DFT results

r²SCAN+rVV10 gives CuSbS2(001) grown on Ba2TiO4(001) an ideal work of separation of 0.638 J m-2, a minimum distance across the interface d_min of 1.93 angstrom and an interface dipole potential of 1.65 eV.
r²SCAN+rVV10 gives Cd(0001) grown on hexagonal Co(0001) an ideal work of separation of 2.09 J m-2, a minimum distance across the interface d_min of 2.71 angstrom and a ΔΦ (Cd relative to Co) of -1.15 eV.
r²SCAN+rVV10 with HSE06 band edges gives the Al(111)/BaGeF6(11-20) interface (remark: this method failed a lab check: a barrier's change between two metals on one substrate) an n-type Schottky barrier height of 1.78 eV and a p-type Schottky barrier height of 6.78 eV.
r²SCAN+rVV10 with HSE06 band edges predicts that Pnma MoO3(100) on P-421m BaS3(100) has a hole barrier from MoO3 into BaS3 of -2.81 eV and an electron barrier from BaS3 into MoO3 of -2.06 eV.
r²SCAN+rVV10 predicts that RhSi(100) grown on PrOI(001) has a minimum distance across the interface d_min of 3.12 angstrom and an interface dipole potential of 0.790 eV.
r²SCAN+rVV10 gives CuGaS2(110) grown on InGaSb2(100) [zincblende (110)] an ideal work of separation of 0.440 J m-2, a minimum distance across the interface d_min of 2.51 angstrom and an interface dipole potential of 0.760 eV.
r²SCAN+rVV10 with HSE06 band edges gives cubic HfO2(110) on Sr3GeO(100) a hole barrier from HfO2 into Sr3GeO of -4.45 eV and an electron barrier from Sr3GeO into HfO2 of 0.328 eV.
r2SCAN gives α-PbBiVO5 a density ρ of 7.03 g/cm³, an energy relative to the most stable decomposition products of -9 meV per atom and a crystal binding energy relative to isolated atoms of 4.94 eV per atom.
r²SCAN+rVV10 gives Im-3m V(100) on P213 CoSi(100) an ideal work of separation of 4.80 J m-2, a minimum distance across the interface d_min of 2.37 angstrom and a ΔΦ (V relative to CoSi) of -0.853 eV.
r²SCAN+rVV10 predicts that RuB2(110) grown on InPO4(001) has a minimum distance across the interface d_min of 1.43 angstrom and an interface dipole potential of 1.89 eV.
r²SCAN+rVV10 gives Ta2C(0001) grown on NiSi(011) an ideal work of separation of 4.91 J m-2, a minimum distance across the interface d_min of 2.55 angstrom and a ΔΦ (Ta2C relative to NiSi) of 0.282 eV.
r²SCAN+rVV10 gives SnSe2(0001) grown on MgGeN2(100) an ideal work of separation of 0.630 J m-2, a minimum distance across the interface d_min of 1.91 angstrom and an interface dipole potential of 0.927 eV.
r2SCAN predicts that Sc5HfN6 in C2/m, no. 12 (partner: MgO(001), face: (1 0 -1)) has a r²SCAN work of adhesion W_ad with MgO(001) of 2.04 J m-2.
r2SCAN gives AgIn(SeO4)2 in C2/m a net magnetization of 0.00 μB/atom.
r²SCAN+rVV10 with HSE06 band edges predicts that Mo(110) on MgO(001) (rock salt structure) has an n-type Schottky barrier height of 2.90 eV.
r²SCAN+rVV10 gives RuAl(110) grown on V(110) an ideal work of separation of 6.20 J m-2, a minimum distance across the interface d_min of 2.48 angstrom and a ΔΦ (RuAl relative to V) of -0.158 eV.
r²SCAN+rVV10 with HSE06 band edges predicts that the Re(10-10)/TiO2(101) (P42/mnm) interface (remark: this method failed a lab check: a barrier's change between two metals on one substrate) has an n-type Schottky barrier height of 0.625 eV and a p-type Schottky barrier height of 2.75 eV.
r²SCAN+rVV10 with HSE06 band edges gives HfNCl on Sb2Te3 an electron barrier from Sb2Te3 into HfNCl of 0.343 eV.
r²SCAN with HSE06 band edges gives the In/InAlAs2(001) contact (remark: this method failed a lab check: a barrier's change between two contacts on one III–V crystal; this method failed a lab check: a barrier's change between two nitrides or other such compounds on Si or Ge) an n-type Schottky barrier height of 0.723 eV and a p-type Schottky barrier height of 0.637 eV.
r²SCAN+rVV10 predicts that YPt2(110) grown on zinc-blende BN(110) has a minimum distance across the interface d_min of 2.08 angstrom and an interface dipole potential of -0.418 eV.
HSE06 predicts that In2AlP3 in I-4m2, no. 119 has a minimum direct CB1–CB2 splitting near the CBM (HSE06, up to 5 eV) of 0.35 eV.
HSE06 with r²SCAN's spin-orbit shift gives a PtTeS/WS2 van der Waals heterostructure a theoretical band gap of WS2 of 2.04 eV and a theoretical band gap of PtTeS of 1.23 eV.
r²SCAN+rVV10 gives MoC(10-10) grown on TiC(100) an ideal work of separation of 3.46 J m-2, a minimum distance across the interface d_min of 1.48 angstrom and a ΔΦ (MoC relative to TiC) of 0.687 eV.
r2SCAN gives Mo2CuAl5 in P4/mmm, no. 123 a r2SCAN work of adhesion to Mg(0001) of 1.81 J m-2, an interfacial energy with Mg(0001) (r2SCAN) of 0.70 J m-2 and a r2SCAN wetting ratio with Mg(0001) of 1.481.